Computed values

conversion of the ring species cyclo[C(CHC)CCHCHCH]* to cyclo[C(CHC)CCCHCH]* with release of H* onto Ru(0001) was studied in rev-vdW-DF2 (remark: not checked against measurements), where its reaction energy (each species adsorbed separately) equals 0.03 eV. scission of surface-bound Mo(CH2CHCH2)2 into surface-bound Mo(CH2CHCH2) and CH2CHCH2 on Mo(110) was studied in rev-vdW-DF2 (remark: this method puts whole depositions too far uphill), where its reaction energy (each species adsorbed separately) equals 0.30 eV. Within ωB97M-V//r2SCAN+rVV10, the reaction AlMe2(OiPr) → AlC4H10O* + CH3* (AlMe2(OiPr) = isopropoxodimethylaluminium) on amorphous SiO2 with 4.1 OH/nm² (1.45 nm² supercell) (remark: not checked against measurements; one patch of a glass that a learned potential made; the slab has a lower form) is found to have a reaction energy (from the separated reactants to the adsorbed products) of -2.13 eV.